formula & system & functional & remark & quadrupole coupling C_Q of ⁶⁷Zn [MHz] & field-gradient asymmetry η \\
\hline
a-InGaZnO$_4$ (cooling rate 270 K/ps) & Zn atom (bonded to 5 O; 3.68 Å from the defect) at interstitial H (charge +1; as a hydroxyl; nearest metals Zn at 2.5 Å, Zn at 2.5 Å, In at 2.7 Å, Ga at 3.0 Å and Ga at 3.0 Å) & r²SCAN & such values missed their lab check; a learned potential made the glass & 21.2 & 0.84 \\